Compound & Symmetry & System & Theory & Remark & Result \\
\hline
Al$_{3}$Hf & #139 & self-supporting film (orientation (112), thickness 0.23 nm), D0_22, 1 atomic layer thick, T = 300 K, transport along [11$\bar{1}$] & RPBE on rescaled r2SCAN geometries & not checked against measurements; the relaxation wasn't fully converged; functionals differ widely on its moments & conductance per unit width in the ballistic limit 3.01 G₀/nm; specific ballistic conductance G$_{b}$/A 0.981 ×10¹⁵ S/m²; conductance per unit cross section relative to bulk in the ballistic limit 2.07; (σ/τ)/(σ/τ)_bulk at equal constant τ 1.77 \\
TaSi$_{2}$ & #180 & self-supporting film (orientation (0001), thickness 1.75 nm), 8-layer slab at 300 K, current in the [10$\bar{1}$0] direction & r2SCAN meta-GGA & not checked against measurements & Sharvin conductance per unit width with E$_{F}$ shifted by -0.2 eV 8.67 G₀/nm; Sharvin conductance per unit width with E$_{F}$ shifted by -0.1 eV 9.71 G₀/nm; Sharvin conductance per unit width with E$_{F}$ shifted by +0.1 eV 9.67 G₀/nm; Sharvin conductance per unit width with E$_{F}$ shifted by +0.2 eV 9.90 G₀/nm \\
Re & #194 & self-supporting film (orientation (0001), thickness 0.89 nm), 4-layer slab at 300 K, current in the [1$\bar{1}$00] direction & PBEsol on rescaled r2SCAN geometries & not checked against measurements & Sharvin conductance per unit width with E$_{F}$ shifted by -0.2 eV 16.9 G₀/nm; Sharvin conductance per unit width with E$_{F}$ shifted by -0.1 eV 16.0 G₀/nm; Sharvin conductance per unit width with E$_{F}$ shifted by +0.1 eV 12.6 G₀/nm; Sharvin conductance per unit width with E$_{F}$ shifted by +0.2 eV 12.5 G₀/nm \\
HfSi$_{2}$ & #63 & self-supporting film (orientation (010), thickness 2.43 nm), 16-atomic-layer slab, both surfaces Si-terminated, unrelaxed spacing of 2.10 Å to the subsurface Hf layer, T = 300 K, transport along [001] & PBEsol on rescaled r2SCAN geometries & not checked against measurements & Sharvin conductance per unit width with E$_{F}$ shifted by -0.2 eV 16.5 G₀/nm; Sharvin conductance per unit width with E$_{F}$ shifted by -0.1 eV 15.7 G₀/nm; Sharvin conductance per unit width with E$_{F}$ shifted by +0.1 eV 12.9 G₀/nm; Sharvin conductance per unit width with E$_{F}$ shifted by +0.2 eV 13.5 G₀/nm \\
NiAl & Pm-3m & free-standing 5.06 nm thick (110) film, 25 atomic layers, 300 K, current along [1-10] & r2SCAN meta-GGA & not checked against measurements & conductance per unit width in the ballistic limit 57.7 G₀/nm; specific ballistic conductance G$_{b}$/A 0.883 ×10¹⁵ S/m²; conductance per unit cross section relative to bulk in the ballistic limit 0.859; (σ/τ)/(σ/τ)_bulk at equal constant τ 0.772 \\
MoP & #187 & self-supporting film (orientation (10$\bar{1}$0), thickness 1.12 nm), 8 atomic layers thick, different top and bottom surfaces, ordered adsorption of O (9.7 atoms/nm²) on the P-terminated top only, conduction along [1$\bar{2}$10] at 300 K & RPBE on rescaled r2SCAN geometries & not checked against measurements & Sharvin conductance per unit width with E$_{F}$ shifted by -0.2 eV 6.85 G₀/nm; Sharvin conductance per unit width with E$_{F}$ shifted by -0.1 eV 7.04 G₀/nm; Sharvin conductance per unit width with E$_{F}$ shifted by +0.1 eV 7.27 G₀/nm; Sharvin conductance per unit width with E$_{F}$ shifted by +0.2 eV 7.19 G₀/nm \\
Pt$_{2}$Si & #139 & self-supporting film (orientation (101), thickness 0.33 nm), 3-atomic-layer slab, both surfaces Pt-terminated, unrelaxed spacing of 0.82 Å to the subsurface Si layer, T = 300 K, transport along [1$\bar{1}$$\bar{1}$] & PBEsol + non-self-consistent spin-orbit coupling on rescaled r2SCAN geometries & not checked against measurements & Sharvin conductance per unit width with E$_{F}$ shifted by -0.2 eV 4.29 G₀/nm; Sharvin conductance per unit width with E$_{F}$ shifted by -0.1 eV 4.11 G₀/nm; Sharvin conductance per unit width with E$_{F}$ shifted by +0.1 eV 2.66 G₀/nm; Sharvin conductance per unit width with E$_{F}$ shifted by +0.2 eV 1.77 G₀/nm \\
ScAl & #221 & self-supporting film (orientation (100), thickness 1.18 nm), conduction along [010] at 300 K, 7 layers of atoms, each face ending in aluminum & r2SCAN meta-GGA & not checked against measurements & Sharvin conductance per unit width with E$_{F}$ shifted by -0.2 eV 6.25 G₀/nm; Sharvin conductance per unit width with E$_{F}$ shifted by -0.1 eV 5.79 G₀/nm; Sharvin conductance per unit width with E$_{F}$ shifted by +0.1 eV 5.28 G₀/nm; Sharvin conductance per unit width with E$_{F}$ shifted by +0.2 eV 5.34 G₀/nm \\
OsAl & Pm-3m & free-standing 3.15 nm thick (100) film, 21 atomic layers, both faces Al-terminated, 300 K, current along [010] & RPBE on rescaled r2SCAN geometries & not checked against measurements & conductance per unit width in the ballistic limit 45.2 G₀/nm; specific ballistic conductance G$_{b}$/A 1.10 ×10¹⁵ S/m²; conductance per unit cross section relative to bulk in the ballistic limit 0.892; (σ/τ)/(σ/τ)_bulk at equal constant τ 0.814 \\
W & #229 & self-supporting film (orientation (110), thickness 1.12 nm), slab of 5 atomic layers, ordered N adlayer (7 atoms/nm²) on the top surface, 300 K, transport along [1$\bar{1}$$\bar{1}$] & PBEsol on rescaled r2SCAN geometries & not checked against measurements & conductance per unit width in the ballistic limit 12.4 G₀/nm; specific ballistic conductance G$_{b}$/A 0.862 ×10¹⁵ S/m²; conductance per unit cross section relative to bulk in the ballistic limit 0.904; (σ/τ)/(σ/τ)_bulk at equal constant τ 0.618; G$_{bal}$/G$_{bal}$,clean along the same crystal direction 0.703 \\
TaP & #109 & self-supporting film (orientation (001), thickness 0.57 nm), 4-atomic-layer asymmetric slab, ordered N adsorption on the Ta-terminated top side at 9 × 10¹⁴ atoms/cm², 300 K, conduction along the high-conductance in-plane <100> axis & RPBE on rescaled r2SCAN geometries & not checked against measurements & Sharvin conductance per unit width with E$_{F}$ shifted by -0.2 eV 7.37 G₀/nm; Sharvin conductance per unit width with E$_{F}$ shifted by -0.1 eV 8.46 G₀/nm; Sharvin conductance per unit width with E$_{F}$ shifted by +0.1 eV 4.74 G₀/nm; Sharvin conductance per unit width with E$_{F}$ shifted by +0.2 eV 3.91 G₀/nm \\
Al$_{3}$Ti & #139 & self-supporting film (orientation (112), thickness 1.37 nm), TiAl3-type structure, 6 atomic layers, 300 K, conduction along [11$\bar{1}$] & RPBE on rescaled r2SCAN geometries & not checked against measurements; functionals differ widely on its moments & conductance per unit width in the ballistic limit 6.74 G₀/nm; specific ballistic conductance G$_{b}$/A 0.376 ×10¹⁵ S/m²; conductance per unit cross section relative to bulk in the ballistic limit 0.747; (σ/τ)/(σ/τ)_bulk at equal constant τ 0.459 \\